Simulation summary

Calculations on Sr4Au4As3P (Imm2) with DFT-r2SCAN (remark: doubtful: it includes the strain energy of another functional's geometry) yield a mixing enthalpy with respect to Cmc21 SrAuP and Cmc21 SrAuAs of 0.973 meV/atom.